N2 Ti1 Zr3 [Amm2]; PET-MAD-S 1.6 (machine-learned potential); volume 15 Å³ per atom
Co1 Pd6 Pt1 [R-3m]; PET-OMat-S (machine-learned potential); volume 15 Å³ per atom